First-principles data

Formula; Space group; Case; Functional; Mg–Si separation averaged over 4 neighbours of the defect's magnesium atom (64-site supercell, single-k-point sampling) [angstrom]; Total spin moment m_spin [μB]
diamond cubic Si; Fd-3m; Mg on Si's site, charge 0, C3v but nearly Td symmetry; r2SCAN; 2.559; 2